Task: estimate the r2SCAN result for Hf₂ZnN (hafnium zinc nitride) in P6₃/mmc.
Answer: volume 15.5 Å³ per atom